an isolated pair of neutral Rb atoms, lowest electronic state found; scalar-relativistic r2SCAN; energy separation of the two lowest-lying electronic configurations found at an internuclear distance of 2.8 Å 0.73 eV; energy separation of the two lowest-lying electronic configurations found at an internuclear distance of 3 Å 0.69 eV; energy separation of the two lowest-lying electronic configurations found at an internuclear distance of 3.25 Å 0.65 eV; energy separation of the two lowest-lying electronic configurations found at an internuclear distance of 3.5 Å 0.61 eV
interstitial Tl in a-SiCN:H with 39 at.% H, +1 charge state, average over supercells; r²SCAN (remark: the glass is a bond-switching model); Bader charge on the thallium (Tl) atom before migration 0.71 e; total magnetisation at the starting point of the migration path 0 μB; minimum Tl–neighbour separation at the beginning of the migration path 2.65 Å; elastic strain energy of the glass network at the start of migration 0.37 eV
bare (100) face of TiN, reaction HBpin → C6H12BO2* + H* (by C-H scission, with the H going to the surface's N; HBpin = pinacolborane), 1.16 nm² periodic slab model; optB88-vdW//r2SCAN+rVV10 (remark: not checked against measurements); energy change of reaction from isolated reactants to adsorbed products -0.24 eV
cubic SrTiO<sub>3</sub> (Pm-3m, cubic), interstitial W, each chemical potential set to the energy per atom of the pure element; HSE06 (remark: a lower state may be missing; a hybrid suits this metal reservoir poorly; not checked against measurements); formation energy (charge +5, Fermi level at VBM) -7.09 eV; formation energy (charge +4, Fermi level at VBM) -4.30 eV; formation energy (charge +1, Fermi level at VBM) 4.83 eV; formation energy (charge 0, Fermi level at VBM) 8.12 eV
amorphous Ga-Zn oxide (Ga:Zn = 5:1), O atom (bonded to 2 Ga at 1.77 to 1.78 Å), defect-free, quenched sample 1; HSE06 on r2SCAN geometries (remark: such values missed their lab check; a learned potential made the glass); nuclear quadrupole coupling constant C_Q of ¹⁷O -5.16 MHz
amorphous HfO2 with 6.7 OH per nm², reaction O-H* + HfI4 → O-HfI3* + HI, 1.19 nm² cell, gas at 10 Pa; transition-state theory on rev-vdW-DF2//r2SCAN+rVV10 (remark: not checked against measurements; one patch of a glass that a learned potential made; with estimated vibrations); E<sub>a</sub> for desorption of the gaseous product (Arrhenius, 250 °C) 0.42 eV; log10 k in s⁻¹ for the product desorption step at 250 °C 11.5
C<sub>2</sub>H<sub>4</sub> on the (211) surface of rhodium; r2SCAN+rVV10//rev-vdW-DF2 (remark: the same calculation in rev-vdW-DF2 missed its lab check; the slab's lower magnetic state isn't used); adsorption energy (negative values indicate binding) -1.88 eV; ΔE<sub>form</sub> (ref. CH<sub>4</sub>(g) and H<sub>2</sub>(g)) 0.74 eV
the reaction CH3NHCH* → CH3NHC* + H* on Al/Co-terminated CoAl(110); rev-vdW-DF2 (remark: this method missed its lab check; the saddle is mainly another motion than the bond's breaking); forward activation barrier from the adsorbed reactant 0.31 eV
amorphous SiO2 with 4.1 OH per nm², band of the twist of CH2 bonded to C and Si (mixed with the rock of CH3 bonded to C; the higher in wavenumber of 2 such; one mode per cell) at the reacting site after the step O-H* + Si(nPr)(OMe)3 → O-Si(nPr)(OMe)2* + MeOH, 1.5 nm² cell; PBEsol (remark: such values missed their lab check in r2SCAN+rVV10; one small patch, and a learned potential made the glass; the product may have lower forms); harmonic frequency ω 1183 cm^-1
Ti<sub>5</sub>Si<sub>3</sub> (P6<sub>3</sub>/mcm, hexagonal), diffusion of interstitial Zn; RPBE on r2SCAN geometries (remark: not checked against measurements); diffusion barrier along [001] 1.03 eV; upper bound on the 3D migration barrier 3.64 eV; formation energy of the highest transition state for Zn migration, referenced to bulk Zn 2.32 eV
CO* ⟶ C* + O* on NbSi<sub>2</sub>(10-12) with Si termination; RPBE//rev-vdW-DF2; forward activation barrier from the adsorbed reactant 1.43 eV; transition-state energy referenced to the vapour-phase reactant 0.41 eV
the transition state in the aqueous cleavage of the Ga-O bond of Ga(OH)F(H2O)-OGa(OH)2(H2O) (a cluster model of Ga2O3) by acid hydrolysis with H3O⁺, 3 further explicit waters, etchant at 1 mol/L, hydrolysis; at this point: Ga-O breaks; B3LYP-D4/C-PCM; Ga–O_LG distance (LG: leaving group) 2.814 Å; imaginary frequency (absolute value) 59 cm^-1
amorphous phase of In-Ga-Zn-O with 1:3:6 cation stoichiometry, O atom (neighbours Ga at 1.86 Å (which has 3 O), Zn at 2.01 Å (5 O), Zn at 2.05 Å (4 O), Zn at 2.20 Å (4 O); 1.71 Å from the defect) at an O vacancy holding one H (charge 0; as H on metal; the missing O was bonded to 1 Ga and 3 Zn; nearest metals Zn at 1.5 Å, Ga at 2.1 Å, Zn at 2.6 Å, Zn at 3.1 Å and Ga at 3.2 Å); r²SCAN (remark: not checked against measurements; a learned potential made the glass; this form is never the stable one in HSE06); oxygen-17 isotropic hyperfine coupling (HFC) -32.1 MHz; ¹⁷O hyperfine principal value (smallest in magnitude) -15.3 MHz; ¹⁷O hyperfine tensor eigenvalue of second-largest magnitude -15.6 MHz; oxygen-17 principal hyperfine parameter A of largest magnitude -65.4 MHz
reaction [Au(OH)(H<sub>2</sub>O)](aq) ⇌ [Au(OH)<sub>2</sub>]⁻(aq) + H⁺(aq); LC-ωPBE-D3(BJ)/SMD//B3LYP-D4 with no outer waters and a literature proton hydration energy (remark: the same calculation in ωB97M-V/SMD missed its lab check; the method's mean absolute error on like measurements is 4.1 log units); acid ionization constant (pK_a) at 25 °C 8.6
the gas-phase dissociative electron attachment e⁻ + BMe2(NMe2) → BMe(NMe2) + CH3⁻; CCSD(T)//ωB97X-D3(BJ) (remark: not checked against measurements); E<sub>th</sub> (thermochemical, 0 K) 4.27 eV
4H-SiC, F–vacancy complex (F<sub>C</sub>–V<sub>C</sub>), 4H polytype, charge 0, spin 1/2, on the quasi-cubic site of C and the quasi-cubic site of C, about C1 symmetry, nucleus: F with 2 Si at 1.80 to 1.86 Å, part of the defect, 2.57 Å from the atom with the most spin; r2SCAN on HSE06 geometries; site spin magnetisation (Voronoi-cell integration) 0.098 electrons